Computed values

We ran r2SCAN+D3(BJ) on ordered BiSbS0.5Se0.5Te2 (Cm, No. 8) (-2% uniaxial strain along [001]) and found that its lowest Γ-point phonon frequency excluding acoustic modes (imaginary reported as negative) is 31.77 cm-1.
We ran r2SCAN on Na2PdH6 (Fm-3m) (+2% uniaxial strain along [001]) and found that its lowest Γ-point phonon frequency excluding acoustic modes (imaginary reported as negative) is 136.8 cm-1, its mean electronic dielectric constant ε∞ is 3.281, its directionally averaged long-wavelength refractive index is 1.811 and its birefringence (ne − no) is -0.002.
We ran r2SCAN on Sr2CuIrIn4 (Amm2, No. 38) and found that its lowest Γ-point phonon frequency excluding acoustic modes (imaginary reported as negative) is 69.07 cm-1.
We ran r2SCAN on hcp Co (P63/mmc, No. 194) and found that its lowest Γ-point phonon frequency excluding acoustic modes (imaginary reported as negative) is -280.9 cm-1.